{"compound": "BaHfF6 (barium hexafluorohafnate)", "space_group": "No. 67", "system": "La_Ba center, growth conditions most conducive to defect formation", "method": "r2SCAN with HSE06 band edges", "remark": "further charges may be stable", "midgap formation energy [eV]": -1.41}
{"compound": "Hf2N2S", "space_group": "Immm", "system": "Nb on Hf's site, in the growth that favours it most", "method": "r2SCAN with HSE06 band edges", "remark": "further charges may be stable", "midgap formation energy [eV]": 0.57}
{"compound": "R-niobium pentoxide", "system": "O_i center, growth conditions most conducive to defect formation", "method": "r2SCAN with HSE06 band edges", "remark": "further charges may be stable", "midgap formation energy [eV]": 1.80}
{"compound": "monoclinic lanthanum tantalate", "system": "Ta_La center, growth conditions most conducive to defect formation", "method": "r2SCAN with HSE06 band edges", "remark": "further charges may be stable", "midgap formation energy [eV]": -1.69}
{"compound": "SiSe2 (silicon diselenide)", "space_group": "No. 14", "system": "Mn_Si center, at (0.12, 0.06, 0.12), Wyckoff 4e, for the growth condition that minimizes the defect's E_f", "method": "r2SCAN+rVV10 with HSE06 band edges", "midgap formation energy [eV]": 0.96}
{"compound": "BaLu2O4", "space_group": "No. 62", "system": "Cl_O center, 4c site at fractional coordinates (0.29, 0.25, 0.85), growth optimized for forming this defect", "method": "r2SCAN with HSE06 band edges", "remark": "further charges may be stable", "midgap formation energy [eV]": 0.86}
{"compound": "orthorhombic barium germanate", "system": "Al_Ge center, growth conditions most conducive to defect formation", "method": "r2SCAN with HSE06 band edges", "midgap formation energy [eV]": 0.98}
{"compound": "La4N2Se3", "space_group": "No. 15", "system": "Br_Se center, 8f site at (0.12, 0.13, 0.54), most favorable growth conditions for the defect", "method": "r2SCAN+rVV10 with HSE06 band edges", "remark": "further charges may be stable", "midgap formation energy [eV]": -0.93}
{"compound": "Ag2Ta4O11", "space_group": "No. 167", "system": "W_Ta center, 6b lattice site, (x, y, z) = (0, 0, 0), host decomposition phases as chemical reservoirs", "method": "r2SCAN with HSE06 band edges", "midgap formation energy [eV]": 0.75}
{"compound": "Ba2HfO4", "space_group": "No. 139", "system": "Cl_O center, at (0, 0, 0.16), Wyckoff 4e, for the growth condition that minimizes the defect's E_f", "method": "r2SCAN with HSE06 band edges", "remark": "further charges may be stable", "midgap formation energy [eV]": 0.05}
{"compound": "Lu5GaS9", "space_group": "No. 2", "system": "Mn_Ga center, growth conditions most conducive to defect formation", "method": "r2SCAN with HSE06 band edges", "midgap formation energy [eV]": 0.67}
{"compound": "monoclinic HfO2", "space_group": "P21/c", "system": "Zr on Hf's site, in the growth that favours it most", "method": "r2SCAN with HSE06 band edges", "remark": "further charges may be stable", "midgap formation energy [eV]": 0.01}
{"compound": "BiCuW2O8", "space_group": "No. 2", "system": "Nb_W center, growth conditions most conducive to defect formation", "method": "r2SCAN with HSE06 band edges", "remark": "further charges may be stable", "midgap formation energy [eV]": -0.37}
{"compound": "cubic hafnium pyrovanadate", "space_group": "No. 205", "system": "Al_Hf center, growth conditions most conducive to defect formation", "method": "r2SCAN with HSE06 band edges", "remark": "further charges may be stable", "midgap formation energy [eV]": 1.36}
{"compound": "HfTiO4 (hafnium titanate)", "space_group": "No. 13", "system": "Dy_Hf center, growth conditions most conducive to defect formation", "method": "r2SCAN with HSE06 band edges", "midgap formation energy [eV]": 0.02}
{"compound": "Cd3ZnS4", "space_group": "No. 215", "system": "Mn_Zn center, growth conditions most conducive to defect formation", "method": "r2SCAN with HSE06 band edges", "midgap formation energy [eV]": 0.00}
{"compound": "4H-AlN", "space_group": "P63mc", "system": "Ti on Al's site, site 2a at 0 0 0, in the growth that favours it most", "method": "r2SCAN with HSE06 band edges", "midgap formation energy [eV]": 0.84}
{"compound": "zinc-blende gallium antimonide", "system": "Mn_Ga center, growth conditions most conducive to defect formation", "method": "r2SCAN+rVV10 with HSE06 band edges", "midgap formation energy [eV]": 0.64}
{"compound": "La2Ti2O7", "space_group": "P21", "system": "La on Ti's site, site 2a at 0.47 0.09 0.38, in the growth that favours it most", "method": "r2SCAN with HSE06 band edges", "remark": "further charges may be stable", "midgap formation energy [eV]": 1.72}
{"compound": "CuGa3As2Se2", "space_group": "No. 115", "system": "Mn_Cu center, growth conditions most conducive to defect formation", "method": "r2SCAN with HSE06 band edges", "remark": "further charges may be stable", "midgap formation energy [eV]": 0.21}
{"compound": "C-type dysprosium sesquioxide", "system": "Ge substitutional on Dy, site 8a at 0 0 0, in the growth that favours it most", "method": "r2SCAN with HSE06 band edges", "midgap formation energy [eV]": 1.36}
{"compound": "Zn2VN3", "space_group": "Cmc21", "system": "Al on Zn's site, in equilibrium with the phases into which the crystal would decompose", "method": "r2SCAN with HSE06 band edges", "remark": "further charges may be stable", "midgap formation energy [eV]": -0.25}
{"compound": "Ca5ZnO6", "space_group": "C2/m", "system": "interstitial Zn, in the growth that favours it most", "method": "r2SCAN with HSE06 band edges", "remark": "further charges may be stable", "midgap formation energy [eV]": 1.47}
{"compound": "Pb3ZrTi2O9", "space_group": "No. 8", "system": "Al_Ti center, 2a position (0.31, 0, 0.82), optimal growth conditions for forming this defect", "method": "r2SCAN with HSE06 band edges", "midgap formation energy [eV]": 0.17}